Simulation summary

## Pb5S3Se2 (R-3m), +4.5% biaxial strain in the (0001) plane
GGA-PBEsol results
E(ε) − E(0): 24.27 meV per atom
mean in-plane normal stress in the tension-positive convention: 3.139 GPa

## CsSnI2Br (#123), +2.4% biaxial strain in the (001) plane
r²SCAN results
remark: doubtful
E(ε) − E(0): 6.606 meV per atom

## CdI2-type magnesium dibromide (#164), +1% biaxial strain in the (0001) plane
PBE+D3(BJ) results
E(ε) − E(0): 1.054 meV per atom
mean in-plane normal stress in the tension-positive convention: 0.706 GPa

## HFeSe2 (#58), +4.5% biaxial strain in the (100) plane
MACE-MPA-0 (machine-learned potential) results
E(ε) − E(0): 19.81 meV per atom
mean in-plane normal stress in the tension-positive convention: 4.311 GPa

## Co4Ni3Cu intermetallic (#47), -3% uniaxial strain along [010]
PET-OMat-S (machine-learned potential) results
E(ε) − E(0): 4.808 meV per atom
uniaxial normal stress (compression negative): -4.461 GPa

## Hg2Zn4Se3Te3 (#156), +6.75% shear strain between [11-20] and [0001]
Stillinger-Weber (force field) results
E(ε) − E(0): 7.855 meV per atom
shear stress: 1.392 GPa

## γ-P3N5 (Imm2), -2.4% biaxial strain in the (001) plane
PET-OMat-S (machine-learned potential) results
E(ε) − E(0): 18.91 meV per atom
mean in-plane normal stress in the tension-positive convention: -13.62 GPa

## SnSi3 (tin silicide) (#156), +0.8% biaxial strain in the (0001) plane
GGA-PBE results
E(ε) − E(0): 1.445 meV per atom
mean in-plane normal stress in the tension-positive convention: 1.232 GPa